## ordered AlSe₀.₅S₀.₅, two-dimensional (2D) nanosheet
DFT-LDA results
electron affinity: 4.04 eV

## reidite (ZrSiO4) (I41/a), (001) surface, 5.3 Å film
DFT-LDA results
electron affinity: 3.68 eV

## ordered In₀.₄Ga₀.₆As (#160), (11-20) face, slab thickness = 8.2 Å
r2SCAN+D3(BJ) results
electron affinity: 3.86 eV

## SrSO3 (P21/m), (010) surface, 13.1 Å film
r²SCAN results
electron affinity: 1.53 eV